Computed values

SiC [P63mc], B on Si's site at the threading edge (a-type) dislocation, 4H polytype, Burgers vector 1/3⟨11-20⟩, line along [0001], glide plane (1-100), lowest core structure found, one defect per 10.1 Å of line by r²SCAN → nearest-neighbor distance of B at the dislocation core, charge state -1 1.51 angstrom, net atomic charge of B at the dislocation core from Löwdin population analysis, charge state -1 0.08 e, lowest-energy site to core center distance (q = -1) 2.5 angstrom, excess Voronoi cell volume in the defect-free core at its preferred segregation site (charge state -1) 14.7 %